Computed values

[PBE] rhombohedral ordered AlP₀.₂As₀.₈ (space group R3m, #160), neutral vacant As site (site 1 of 4), cell size N_atoms = 40 (remark: doubtful: the moment doesn't fit the electron count, so bands are partly filled on this k-mesh): total spin moment per cell = 0.778 Bohr magnetons, maximum spin magnetic moment on a single atom = 0.044 Bohr magnetons